First-principles data

Compound; Space group; Method; ion-clamped dielectric constant (r²SCAN)
hexagonal CdLuAsSe; P6₃mc; DFT-r2SCAN; 9.14
Cs2AgYCl6; Fm-3m; DFT-r2SCAN; 3.03